Within RPBE//r²SCAN+rVV10, the ligand transfer O* + CCl4 → O-CCl3* + Cl*, which hands Cl to a top Zn atom (originally bonded to 3 O) on bare wurtzite ZnO(10-10) (1.34 nm² cell) (remark: not checked against measurements; other bonds change too) is found to have a reaction energy (from the separated reactants to the product) of -2.15 eV.
Cr substituting for Zn in zinc-blende ZnSe (space group #216) was studied in r²SCAN with HSE06 band edges (remark: less sure for a partly filled d or f shell; the host's gap may be too narrow; this method missed its lab check), where its transition level above valence band (+1/0) equals 0.82 eV, its transition level below conduction band (+1/0) equals 1.60 eV, its transition level above valence band (0/-1) equals 2.03 eV and its transition level below conduction band (0/-1) equals 0.39 eV. Measurements on ZnSe (F-43m) find a defect level above the valence band of 0.46 eV (for Cr, donor (0/+), substitutional on cation site), a defect level above the valence band of 0.44 eV (for Cr, single donor (0/+)), a defect level above the valence band of 2.24 eV (for Cr, single acceptor (0/-), optical value) and a defect level above the valence band of 2.26 eV (for Cr, acceptor (-/0), substitutional on cation site).